Calculated properties

Within RPBE on rescaled r²SCAN geometries, a suspended (11-20)-oriented film, 1.76 nm in thickness, of Ru (P6_3/mmc) (13 atomic layers) (remark: not checked against measurements) is found to have a formation energy per atom relative to the parent bulk crystal at 0 K of 0.305 eV atom⁻¹ and a surface excess energy based on nominal area at 0 K of 3.12 J/m^2.
Within RPBE on rescaled r²SCAN geometries, a freestanding nanowire (growth direction [100], diameter 0.8 nm) of CuAl2 (I4/mcm) (21 atoms per repeat, as Al14Cu7) (remark: not checked against measurements) is found to have a formation energy per atom relative to the parent bulk crystal at 0 K of 0.523 eV atom⁻¹ and a surface excess energy based on nominal area at 0 K of 1.12 J/m^2.
Within r2SCAN meta-GGA, a freestanding nanowire (growth direction [111], diameter 0.42 nm) of Mo3Al (Pm-3n) (8 atoms per repeat, as Al2Mo6) (remark: not checked against measurements; partly reconstructed from the ideal cut; magnetic here, unlike the bulk, perhaps spuriously) is found to have a formation energy per atom relative to the parent bulk crystal at 0 K of 2.579 eV atom⁻¹ and a surface excess energy based on nominal area at 0 K of 2.89 J/m^2.
A suspended (110)-oriented film, 1.34 nm in thickness, of Mo (Im-3m) (6 atomic layers) was studied in RPBE on rescaled r²SCAN geometries (remark: not checked against measurements), where its formation energy per atom relative to the parent bulk crystal at 0 K equals 0.392 eV atom⁻¹ and its surface excess energy based on nominal area at 0 K equals 2.65 J/m^2.